First-principles data

Tl2SeS (space group Fmmm) was studied in r2SCAN+rVV10, where its formation energy equals -0.35 eV atom⁻¹.
Within r2SCAN0, LiCaCl3 (space group #161) is found to have a formation energy of -2.50 eV atom⁻¹.